DFT results

tetragonal Ca4LaSe5 in I4/mmm, (110) surface, slab thickness = 8.9 Å by HISS → work function 2.17 eV
tetragonal AuAg2In in I4/mmm, (100) surface, slab thickness = 4.1 Å by TM (remark: doubtful) → work function 4.21 eV
rhombohedral CaMgAu4In2 in R-3m, (11-20) surface, slab thickness = 7.1 Å by r²SCAN → work function 4.02 eV
hexagonal TiPdIn in P-62m, (10-10) surface, slab thickness = 4.4 Å by HSE06 (remark: doubtful: the k-mesh, or the interpolation on it, may be too coarse) → work function 4.26 eV
Ca3RhIn3Ge2, slab model of the (10-10) surface, roughly 13 angstroms thick, using the ordered phase's crystallographic axes, outermost calcium atoms replaced by barium by HSE06 → work function 2.28 eV
Y4ScS4 in I4/m, (101) surface, 9.1 Å film by vdW-DF-cx → work function 3.06 eV
CaZn2Al2, (100) film, about 8 Å thick by HSE06 (remark: doubtful) → work function 3.93 eV
tetragonal Mg2LaZn4 in I4/mmm, (100) surface, slab thickness = 10.4 Å by HISS+SOC → work function 4.15 eV
RuSnSe, (010) film, about 9 Å thick (on the ordered crystal's own axes) by LDA → work function 4.53 eV
Mn2Au3Al in P4mm, (110) surface, 9.5 Å film by HSE06 → work function 4.46 eV
monoclinic Pt5Cu in C2/m, (110) surface, slab thickness = 10.7 Å by r2SCAN+SOC → work function 5.19 eV
tetragonal HfTiCu in I4mm, (110) surface, slab thickness = 6.4 Å by r2SCAN+D3(BJ)+SOC → work function 3.95 eV
tetragonal CaIrNiP2 in I-4m2, (100) surface, slab thickness = 3.9 Å by r²SCAN → work function 3.85 eV
Mg4PtSi2 in R-3m, (11-20) surface, 6.6 Å film by MVS → work function 3.96 eV
tetragonal Hf4VN4 in I4/m, (110) surface, slab thickness = 9.8 Å by r²SCAN → work function 2.83 eV
Rh2CuAl in Fm-3m, (110) surface, 8.3 Å film by r²SCAN → work function 4.91 eV
LaCoPdP2 in P4/nmm, (110) surface, 6.2 Å film by HSE06 → work function 3.96 eV
NiTeS in P3m1, sheet, 2 layers by r²SCAN (remark: doubtful) → work function 4.44 eV
Sr2TcO4, slab model of the (001) surface, around 13 Å in thickness by PBEsol → work function 2.02 eV
cubic NiBi2 in Pa-3, (001) surface, slab thickness = 9.7 Å by r2SCAN+rVV10 → work function 4.03 eV
trigonal ScHf2N3 in P-3m1, (10-10) surface, slab thickness = 13.7 Å by HSE06 → work function 4.14 eV
CaMgIn in P4/nmm, (100) surface, 13.4 Å film by r2SCAN+SOC → work function 3.26 eV
Sc3In2Te6 in C2/m, (110) surface, 17.8 Å film by r2SCAN+D3(BJ)-ATM → work function 4.81 eV
OsTlOCl4, sheet by HSE12s+SOC → work function 7.06 eV
orthorhombic VW2Si6 in C222, (001) surface, slab thickness = 6.4 Å by optB88-vdW → work function 4.58 eV
Au3In3Sn in R-3, (10-11) surface, 13.1 Å film by HSE06 → work function 4.19 eV
tetragonal VRh3Ga2 in P4/mmm, (110) surface, slab thickness = 4.0 Å by r2SCAN+SOC → work function 4.65 eV
tetragonal Co2Ni3 in I4/mmm, (110) surface, slab thickness = 6.9 Å by WC → work function 4.46 eV
tetragonal Nb6WRh in I4/mmm, (100) surface, slab thickness = 11.4 Å by HSE06 → work function 4.40 eV
cubic ScPtAgIn in F-43m, (110) surface, slab thickness = 11.6 Å by r²SCAN → work function 4.16 eV
InSn3Se4 in P4/mmm, (110) surface, 11.8 Å film by HSE06 (remark: doubtful) → work function 4.05 eV
orthorhombic CrRh2 in Cmcm, (010) surface, slab thickness = 13.7 Å by HSE06 → work function 4.85 eV